Computed values

gas-phase dissociative electron attachment e⁻ + B(vinyl)Cl2 → B(vinyl)Cl⁻ + Cl; ωB97M-V//ωB97X-D3(BJ) (remark: not checked against measurements; a ground state's spin is unsure); reaction threshold energy from thermochemistry at 0 K 4.50 eV
Ru(0001) with O adatoms occupying 25% of the hcp hollow sites in a (2×2) array, HfCl4 adsorbed, 1.01 nm² cell; transition-state theory on r²SCAN+rVV10 (remark: not checked against measurements); Arrhenius activation energy of molecular desorption at 250 °C 2.71 eV; log10 of the frequency factor for molecular desorption in s⁻¹ at 250 °C 16.9; log10 of the molecular desorption rate constant in s⁻¹ at 150 °C -15.4; log10 of the molecular desorption rate constant in s⁻¹ at 250 °C -9.2; log10 of the molecular desorption rate constant in s⁻¹ at 350 °C -5.0; log10 of the molecular desorption rate constant in s⁻¹ at 450 °C -2.0
La-substituted wurtzite AlN (25% of all cation sites) with substitution limited to every second c-plane cation layer, stress-free, Al36La12N48 cell, single domain; DFT (LDA) (remark: not checked against measurements); piezoelectric modulus e<sub>33</sub> 0.93 C m⁻²; piezoelectric modulus e<sub>31</sub> -0.45 C m⁻²; piezoelectric modulus e<sub>15</sub> -0.66 C m⁻²; e<sub>31</sub>,eff of a substrate-clamped thin film -0.78 C m⁻²
gaseous borazine, B atom (bonded to H and 2 N; one of 3 alike), isolated molecule; HSE06 ΔSCF on r²SCAN+rVV10 geometries; vacuum-referenced B 1s core-level binding energy calibrated against one experimental peak 196.04 eV; B 1s XPS peak shift in binding energy, referenced to B with 3 bonded Cl neighbours in BCl<sub>3</sub> vapour -3.94 eV